Crystal  Space group  Method  Result
RaBa3Ta2O9  P-6  TASK  calculated excess of the least direct gap over the band gap in TASK 0.03 eV
Cs3O18Sb5Zn4  P-1, #2  r2SCAN+rVV10  density 5.54 g/cm³; energy above competing phases 55 meV/atom; cohesive energy 4.17 eV/atom
Cl6KMnTl  Pc, #7  r2SCAN+rVV10  volume 26.2 Å³ per atom
Ca2GeN4Si  C2, #5  HSE06  calculated least direct gap 4.03 eV; density 3.46 g/cm³